DFT results

RbNiH (Cmcm) by PBEsol → longitudinal speed of sound in a polycrystal 2.955 km/s, transverse speed of sound in a polycrystal 1.533 km/s, elastic Debye temperature 185.7 K